First-principles data

Formula & System & Method & Remark & Enthalpy of reaction at 298 K [eV] \\
\hline
reaction NiCp2(g) + 10 HCOOH(g) → Ni(s) + 20 CO(g) + 15 H2(g) & - & CCSD(T) with measured sublimation enthalpies & - & 12.89 \\
reaction 5/3 AlH3(N(CH3)3)(g) + WBr5(g) → W(s) + 5/3 AlBr3(g) + 5/3 N(CH3)3(g) + 5/2 H2(g) & - & CCSD(T) with measured sublimation enthalpies & - & -4.83 \\
reaction Ru(tmm)(CO)3(g) + 4 O3(g) → Ru(s) + 5 CO2(g) + 2 CO(g) + 3 H2O(g) & tmm: trimethylenemethane & CCSD(T) with measured sublimation enthalpies & - & -32.23 \\
reaction 2 Ni(PF3)4(g) + 27 Al(CH3)3(g) + 57/2 H2(g) → Ni2Al3(s) + 24 Al(CH3)2F(g) + 33 CH4(g) + 8 PH3(g) & - & ωB97M(2) with measured sublimation enthalpies and rev-vdW-DF2's formation energy of the solid & the same calculation in ωB97M-V missed its lab check & -38.30 \\
the reaction TaH3Cp2(g) + 2 SiH3N(CH3)2(g) → TaSi2(s) + 2 CpH(g) + 2 CH3NCH2(g) + 9/2 H2(g) & - & CCSD(T) with measured sublimation enthalpies and rev-vdW-DF2's formation energy of the solid & - & 1.98 \\
reaction Cu(acac)2(g) + [Al(N(CH3)2)3]2(g) → Cu(s) + 2 Al(N(CH3)2)2(acac)(g) + 2 CH3NCH2(g) + H2(g) & acac: acetylacetonate & ωB97M(2) with measured sublimation enthalpies & the same calculation in ωB97M-V missed its lab check & -0.04 \\